Calculated properties

Task: estimate the HISS result for beryllium on the zirconium site in monoclinic zirconia (net spin 0 μB at charge 0 and 1 μB at charge -1, in a metastable form at charge -1) (remark: it has rearranged away from the named sites; the same atoms are lower as another defect; a lower electronic state was found; one charge is never the lowest (negative U); one vibration describes it poorly; from an extrapolated curve; such values missed their lab check).
Answer: Huang Rhys factor (charge -1, from the geometry of charge 0) 98